cobalt sulfarsenide (CoAsS) in #31, (001)-oriented surface, As-terminated, with Co beneath and, on the other side, S-terminated, with Co beneath
functional: r2SCAN meta-GGA
mean E_surf: 1.48 J/m²
mean surface stress (f_xx + f_yy)/2 (tension positive): 0.4 N/m

lanthanum diphosphide (LaP2) in #9, (110)-oriented surface, terminated by a half layer of P, with 2 P beneath and, on the other side, terminated by a half layer of P, with P and LaP beneath
functional: r2SCAN meta-GGA
mean E_surf: 0.86 J/m²
mean surface stress (f_xx + f_yy)/2 (tension positive): 0.6 N/m

ZrNb3(PO4)6 in #146, (01-15)-oriented surface, O-terminated, with O and ZrO beneath and, on the other side, PO-terminated, with 2 O beneath
functional: r2SCAN meta-GGA
mean E_surf: 1.08 J/m²
mean surface stress (f_xx + f_yy)/2 (tension positive): 0.7 N/m

Sr2MgWO6 in Fm-3m, (100) surface, ending in Sr2O2 over MgWO4 and, on the other side, ending in MgWO4 over Sr2O2
functional: r2SCAN meta-GGA
mean E_surf: 1.32 J/m²
E_SS − E_V (filled surface states): 0.83 eV
mean surface stress (f_xx + f_yy)/2 (tension positive): 1.9 N/m

Mg3NiO4 in Pm-3m, (310) surface, ending in Mg2O2 over MgNiO2 and, on the other side, ending in MgNiO2 over Mg2O2
functional: r2SCAN+U
mean E_surf: 1.62 J/m²
E_SS − E_V (filled surface states): 0.58 eV
unoccupied surface-state depth (E_c − E_ss): 0.79 eV
mean surface stress (f_xx + f_yy)/2 (tension positive): 1.9 N/m

HfMn6Sn6 in #191, (10-10)-oriented surface, HfMn2Sn2-terminated, with 2 Sn beneath and, on the other side, terminated by 2 Sn, with 4 Mn beneath
functional: r2SCAN meta-GGA
mean E_surf: 0.99 J/m²
mean surface stress (f_xx + f_yy)/2 (tension positive): 0.9 N/m

In2BiAs in #122, (101)-oriented surface, terminated by a half layer of Bi, with In beneath
functional: r2SCAN+rVV10
mean E_surf: 0.64 J/m²
mean surface stress (f_xx + f_yy)/2 (tension positive): 1.0 N/m

C15 SrRh2, (110)-oriented surface, SrRh-terminated, with Rh beneath and, on the other side, Rh-terminated, with SrRh beneath
functional: r2SCAN meta-GGA
mean E_surf: 1.50 J/m²
mean surface stress (f_xx + f_yy)/2 (tension positive): 0.9 N/m

Heusler ScNi2Sn in Fm-3m, (100) surface, ending in 2 Ni over ScSn and, on the other side, ending in ScSn over 2 Ni
functional: r2SCAN meta-GGA
mean E_surf: 1.74 J/m²
mean surface stress (f_xx + f_yy)/2 (tension positive): 1.8 N/m

La3Ga5TaO14 in P321, (11-21) surface, ending in O over GaO2 and, on the other side, ending in 2 O over O
functional: r2SCAN meta-GGA
mean E_surf: 0.73 J/m²
mean surface stress (f_xx + f_yy)/2 (tension positive): 1.8 N/m

SrNi2Sn2 in #129, (001)-oriented surface, Sr-terminated, with Sn beneath and, on the other side, Ni-terminated, with 2 Sn beneath
functional: r2SCAN meta-GGA
mean E_surf: 1.08 J/m²
mean surface stress (f_xx + f_yy)/2 (tension positive): -0.1 N/m

WCo7 in P-6m2, (10-11) surface, ending in 2 Co over WCo and, on the other side, ending in 2 Co over 2 Co and WCo
functional: r2SCAN meta-GGA
mean E_surf: 2.72 J/m²
mean surface stress (f_xx + f_yy)/2 (tension positive): 1.5 N/m

Ti8ON4 in #115, (100)-oriented surface, Ti4N2-terminated, with Ti4ON2 beneath and, on the other side, Ti4ON2-terminated, with Ti4N2 beneath
functional: r2SCAN meta-GGA
mean E_surf: 1.70 J/m²
mean surface stress (f_xx + f_yy)/2 (tension positive): 3.7 N/m

TbPt2Si in Pnma, (010) surface, ending in half a plane of Pt over Pt and, on the other side, ending in half a plane of Pt over TbSi
functional: r2SCAN meta-GGA
mean E_surf: 1.86 J/m²
mean surface stress (f_xx + f_yy)/2 (tension positive): -0.1 N/m

Mn3AlC in #221, (100)-oriented surface, Mn2C-terminated, with MnAl beneath and, on the other side, MnAl-terminated, with Mn2C beneath
functional: r2SCAN meta-GGA
mean E_surf: 1.67 J/m²
mean surface stress (f_xx + f_yy)/2 (tension positive): 2.0 N/m

La3Fe2O10 in #12, (001)-oriented surface, terminated by 2 O, with Fe beneath and, on the other side, O-terminated, with O and 2 La beneath
functional: r2SCAN meta-GGA
mean E_surf: 0.83 J/m²
mean surface stress (f_xx + f_yy)/2 (tension positive): 1.1 N/m

NaPr2IrO6 in #14, (001)-oriented surface, terminated by 1.5 O (out of 2 O), with NaIr beneath and, on the other side, terminated by 0.5 O (out of 2 O), with PrO, PrO, 2 O, NaIr, 2 O, PrO, PrO, 2 O and NaIr beneath
functional: r2SCAN meta-GGA
mean E_surf: 1.48 J/m²
E_SS − E_V (filled surface states): 0.16 eV
mean surface stress (f_xx + f_yy)/2 (tension positive): 0.0 N/m

Hg2SnSiP4 in #82, (110)-oriented surface, HgSiP2-terminated, with P beneath and, on the other side, P-terminated, with HgSn beneath
functional: r2SCAN meta-GGA
mean E_surf: 0.65 J/m²
mean surface stress (f_xx + f_yy)/2 (tension positive): 0.7 N/m

YFe4Ge2 in #136, (110)-oriented surface, terminated by 2 Fe, with Fe2Ge beneath and, on the other side, Y2Ge2-terminated, with 2 Fe beneath
functional: r2SCAN meta-GGA
mean E_surf: 1.64 J/m²
mean surface stress (f_xx + f_yy)/2 (tension positive): 0.9 N/m

Al2BiAs in #122, (101)-oriented surface, terminated by a half layer of Bi, with Al beneath
functional: r2SCAN+rVV10
mean E_surf: 0.98 J/m²
E_SS − E_V (filled surface states): 0.46 eV
unoccupied surface-state depth (E_c − E_ss): 0.50 eV
mean surface stress (f_xx + f_yy)/2 (tension positive): 1.0 N/m

HfZr3Ga2 in #42, (001)-oriented surface, Hf-terminated, with 2 Ga beneath and, on the other side, terminated by 2 Zr, with Zr beneath
functional: r2SCAN meta-GGA
mean E_surf: 2.04 J/m²
mean surface stress (f_xx + f_yy)/2 (tension positive): 1.0 N/m

Cu2CdSiTeS3 in #8, (11-1)-oriented surface, terminated by a half layer of Cd, with S beneath
functional: r2SCAN meta-GGA
mean E_surf: 0.46 J/m²
mean surface stress (f_xx + f_yy)/2 (tension positive): -0.3 N/m

Ca3Ga2Si3O12 garnet, (110)-oriented surface, terminated by a half layer of O, with 2 O beneath and, on the other side, terminated by a half layer of O, with Ga2O2 beneath
functional: r2SCAN meta-GGA
mean E_surf: 1.64 J/m²
E_SS − E_V (filled surface states): 1.59 eV
unoccupied surface-state depth (E_c − E_ss): 0.36 eV
mean surface stress (f_xx + f_yy)/2 (tension positive): -1.0 N/m

ScRhZn4 in #216, (111)-oriented surface, terminated by 3 Zn, with Rh beneath and, on the other side, Sc-terminated, with Zn beneath
functional: r2SCAN meta-GGA
mean E_surf: 1.59 J/m²
mean surface stress (f_xx + f_yy)/2 (tension positive): 2.6 N/m

Zr6NiAs2 in #189, (11-20)-oriented surface, terminated by 2 Zr, with NiAs2 beneath and, on the other side, Zr-terminated, with 2 Zr beneath
functional: r2SCAN meta-GGA
mean E_surf: 1.71 J/m²
mean surface stress (f_xx + f_yy)/2 (tension positive): 1.7 N/m

CaCu5Al7 in #44, (010)-oriented surface, terminated by a half layer of Al, with Al and 4 Cu beneath and, on the other side, terminated by a half layer of Al, with CaCuAl3 beneath
functional: r2SCAN meta-GGA
mean E_surf: 1.37 J/m²
mean surface stress (f_xx + f_yy)/2 (tension positive): 1.5 N/m

MgAu2 in #63, (010)-oriented surface, terminated by a half layer of Au, with Au beneath and, on the other side, terminated by a half layer of Au, with Mg beneath
functional: r2SCAN meta-GGA
mean E_surf: 1.13 J/m²
mean surface stress (f_xx + f_yy)/2 (tension positive): 0.9 N/m

Bi3GeS6 in Cmc21, (010) surface, ending in Bi (out of 3 Bi) over 2 S and, on the other side, ending in S over 2 Bi (out of 3 Bi) and Ge
functional: r2SCAN+rVV10
mean E_surf: 0.39 J/m²
mean surface stress (f_xx + f_yy)/2 (tension positive): 0.3 N/m

Ti2Pt2GaSb in #122, (001)-oriented surface, Ti2GaSb-terminated, with 2 Pt beneath and, on the other side, terminated by 2 Pt, with Ti2GaSb beneath
functional: r2SCAN meta-GGA
mean E_surf: 2.11 J/m²
mean surface stress (f_xx + f_yy)/2 (tension positive): 2.0 N/m

Ag3AsSe4 in #121, (110)-oriented surface, Se-terminated, with 2 Ag beneath and, on the other side, AgAsSe2-terminated, with Se beneath
functional: r2SCAN+rVV10
mean E_surf: 0.42 J/m²
mean surface stress (f_xx + f_yy)/2 (tension positive): 1.1 N/m

HfNi4P2 in #136, (100)-oriented surface, Ni-terminated, with Ni and P beneath and, on the other side, Hf-terminated, with Ni beneath
functional: r2SCAN meta-GGA
mean E_surf: 2.32 J/m²
mean surface stress (f_xx + f_yy)/2 (tension positive): 0.4 N/m

57R-SiC in R3m, (01-12) surface, ending in SiC (out of Si4C4) over half a plane of Si4C4, Si3C3 (out of Si4C4), Si2C2 (out of Si3C3) and Si4C4 and, on the other side, ending in SiC (out of Si3C3) over SiC (out of Si4C4), half a plane of Si4C4, Si4C4, Si3C3 (out of Si4C4) and Si3C3
functional: r2SCAN meta-GGA
mean E_surf: 3.74 J/m²
mean surface stress (f_xx + f_yy)/2 (tension positive): -0.8 N/m
measured: SiC (phase not stated): mean surface energy 2.8 J/m² (ceramic)